DFT results

When interstitial H near the interface of Si3N4 on Si(111) (3.1 Å into the amorphous Si3N4 from interface 2, bonded to 2 Si at charge +1, bonded to 1 Si at charge -1) is calculated with HISS (remark: one site in one model; a metastable level in HSE06; the H stays a proton, with its electrons on the stack's own atoms; not converged with the cell's size; its depth differs with its charge; the same calculation in HSE06 missed its lab check), the E(0/-1) − EV, with EV of Si is 1.09 eV. When W on Si's site near the interface of SiO2 on Si(001) (model 3) (distance to interface 2 = 1.4 Å, in a-SiO2, O coordination number 4) is calculated with HISS (remark: one site in one model; the same calculation in HSE06 missed its lab check), the E(+1/0) − EV, with EV of Si is 0.36 eV.